{"compound": "3C-SiC", "space_group": "No. 216", "system": "C_Si-O_C complex, 3C polytype, charge +1, spin 1/2, about C3v symmetry, nucleus: C with 4 Si at 1.88 to 1.89 Å, 4.4 Å from the atom with the most spin, mean of 3 alike", "method": "hybrid DFT (HSE06)", "smallest-magnitude principal value of the ¹³C hyperfine tensor [MHz]": 22.8, "¹³C hyperfine tensor eigenvalue with the second-largest absolute value [MHz]": 22.8, "largest-magnitude principal value of the ¹³C hyperfine tensor [MHz]": 25.9, "core-polarization correction to the ¹³C Fermi-contact hyperfine coupling [MHz]": -0.51}
{"compound": "diamond (C)", "system": "Mn on C's site, charge 0, spin 1/2, about D2d symmetry, nucleus: C with 4 C at 1.54 Å, 3.57 Å from the atom with the most spin, mean of 2 alike", "method": "hybrid DFT (HSE06)", "smallest-magnitude principal value of the ¹³C hyperfine tensor [MHz]": -0.18, "¹³C hyperfine tensor eigenvalue with the second-largest absolute value [MHz]": -0.23, "largest-magnitude principal value of the ¹³C hyperfine tensor [MHz]": 1.37, "core-polarization correction to the ¹³C Fermi-contact hyperfine coupling [MHz]": -0.03}